Compound; Symmetry; Method; Shear modulus [GPa]; Young's modulus [GPa]; measured
Al4PdTi3; P4/mmm; r²SCAN; 71; 181; -
Pd3Zn4; Immm; r²SCAN; 48; 131; -
CaGe3Pt; I4mm; r²SCAN; 28.1; 76.5; -
InO5Sr4; I4; r²SCAN+rVV10; 49; 124; -
NNa2Sr4; I4_1/amd; r²SCAN; 11; 27; -
Ca3AlSb3; Pnma; r²SCAN; 27; 65; shear modulus 24.6 GPa (speed of sound)
AgSbSe; Pnma; r²SCAN+rVV10; 9; 24; -
CrHgO6Te; C2/c; r²SCAN; 37; 94; -
In2GeS4; C2/m; r²SCAN; 28; 73; -
B2Na2O6Sn; R-3; r²SCAN; 51; 129; -
NaCu4O(PO4)2Cl; P21/c; r²SCAN+U; 28; 77; -
TaS2; P63/mmc; r²SCAN; 25; 61; -
CuGeZr4; P4/mcc; r²SCAN; 29; 80; -
Ca2OSc2Sn2; I4/mmm; r²SCAN+rVV10; 44; 108; -
AsTeTh2; R-3m; r²SCAN+rVV10; 31; 84; -
Ga4GeO7; Pmn2_1; r²SCAN; 23; 59; -
Al2CN2Ti5; R3m; r²SCAN; 137; 326; -
jacobsite (manganese ferrite); -; r²SCAN; 62; 166; -
marcasite-type NiSe2; Pnnm; PBEsol; 36; 97; -
Cs2F8Zn3; C2/m; r²SCAN; 12; 34; -
AlFe3Si2; P6/mmm; r²SCAN; 99; 242; -
Ta3Nb2Ru; Imma; r²SCAN; 65; 178; -
La2NiOsO6; P21/c; r²SCAN; 57; 154; -
CdSeTeZn; R3m; r²SCAN; 20; 52; -
B33 HfNi; Cmcm; r²SCAN; 35; 98; -
SeTe4Zn5; Imm2; r²SCAN+rVV10; 26; 67; -
Ho5NiPb3; P63/mcm; PBEsol; 37; 94; -
NpO12Sc6; R-3; r²SCAN; 71; 187; -
B20 rhodium silicide; -; PBEsol; 95; 253; -
CaHo2Zn3; P4/mmm; r²SCAN; 34; 85; -
CaMg4Cd2; P42/mnm; r²SCAN; 19; 49; -
FePtZr4; I422; r²SCAN; 21; 59; -